Simulation summary

r2SCAN+rVV10 run on K4AgInTe4 [I222, no. 23] finished: net moment = 0.00 μB/atom
r2SCANh run on SrCdBiH [R-3m, no. 166] finished: net moment = 0.00 μB/atom